{"compound": "Fe7Co5PtNi", "space_group": "P4mm", "method": "PBEsol+SOC", "magnetization M [μB per atom]": 2.1}
{"compound": "CoMn7B4", "space_group": "Amm2", "method": "r²SCAN", "remark": "doubtful", "magnetization M [μB per atom]": 0.6}
{"compound": "V2Pt6B", "space_group": "Fm-3m", "method": "r²SCAN", "magnetization M [μB per atom]": 0.6}
{"compound": "Rh3Ni", "space_group": "R-3m", "system": "in the Co3Ni lattice", "method": "r²SCAN", "magnetization M [μB per atom]": 0.2}
{"compound": "ordered Cr4In0.5Ga0.5", "space_group": "P4/m", "system": "under +1.5% shear between [110] and [001]", "method": "MS-B86bl", "magnetization M [μB per atom]": 0.0}
{"compound": "Y5Mo2O12", "space_group": "C2/m", "system": "-1.5% [100] uniaxial strain", "method": "r²SCAN", "magnetization M [μB per atom]": 0.1}
{"compound": "FePtB2", "space_group": "Amm2", "method": "PBEsol", "magnetization M [μB per atom]": 0.3}
{"compound": "B2 TiAu", "space_group": "Pm-3m", "system": "at 2.5 GPa", "method": "MS0", "remark": "doubtful", "magnetization M [μB per atom]": 0.5}
{"compound": "Ti2FeIr2PdZnGa", "space_group": "I212121", "system": "+2.4% [100] uniaxial strain", "method": "r²SCAN", "magnetization M [μB per atom]": 0.1}
{"compound": "UAg2Si2", "space_group": "I4/mmm", "method": "optB88-vdW", "magnetization M [μB per atom]": 0.5}
{"compound": "Cu2MoCl6", "space_group": "R-3", "system": "+1.5% equibiaxial strain in (0001), other strain components zero", "method": "HSE06+D3(BJ)", "magnetization M [μB per atom]": 0.2}
{"compound": "CsTlRuBr6", "space_group": "P42/mmc", "method": "PBEsol", "magnetization M [μB per atom]": 0.2}
{"compound": "CrPt12Sn3", "space_group": "P4/mmm", "system": "on the lattice of CrNi12Sn3", "method": "PBEsol", "magnetization M [μB per atom]": 0.2}
{"compound": "YUO4", "space_group": "P4/mmm", "system": "+0.8% biaxial strain in the (001) plane", "method": "r²SCAN", "magnetization M [μB per atom]": 0.2}
{"compound": "Co2PtNi2Al5", "space_group": "Amm2", "method": "MS1", "magnetization M [μB per atom]": 0.2}
{"compound": "Fe4ZnGaN2", "space_group": "P-6m2", "method": "PBEsol", "remark": "doubtful: it relaxed to a cell whose proportions differ from the given one's by over 8%", "magnetization M [μB per atom]": 0.3}
{"compound": "FeCu3Ni3", "space_group": "R3m", "method": "BEEF-vdW", "magnetization M [μB per atom]": 0.6}
{"compound": "MgVN2", "space_group": "R-3m", "system": "alternating spin-up and spin-down (11-20) planes", "method": "HISS", "magnetization M [μB per atom]": 0.0}
{"compound": "FeNi2Ga", "space_group": "I4/mmm", "system": "on the lattice of FePt2Ga", "observed": "unstrained FeNi2Ga (orthorhombic martensite): saturation moment per atom 0.792 μB (5 K)", "method": "PBEsol", "magnetization M [μB per atom]": 0.9}
{"compound": "CoPt2Cu2", "space_group": "P-3m1", "system": "+2.4% uniaxial strain along [0001], other dimensions held", "method": "PBEsol", "magnetization M [μB per atom]": 0.4}
{"compound": "Mn2GeSe4", "space_group": "I-42m", "system": "-1.6% [001] uniaxial strain", "method": "HSE06", "magnetization M [μB per atom]": 0.0}
{"compound": "IrFeZn6", "space_group": "Pmm2", "method": "optPBE-vdW", "remark": "not the ground state", "magnetization M [μB per atom]": 0.2}
{"compound": "Co4PtFe", "space_group": "Pmm2", "method": "PBEsol", "magnetization M [μB per atom]": 1.6}
{"compound": "GdCr2Ge2", "space_group": "I4/mmm", "method": "rMS-RPBEl", "magnetization M [μB per atom]": 1.4}